Calculated properties

## Ag₄Ga₃Al [C2/m]
r2SCAN results
unscreened plasma energy of free electrons: 7.80 eV
least unscreened plasma energy over polarisations: 6.86 eV
lowest plasmon: 10.67 eV
plasmonic quality −ε1/ε2 at 633 nm: 1.1
sunlight absorbed by an opaque piece: 19 %
daylight through a 10 nm film: 17 %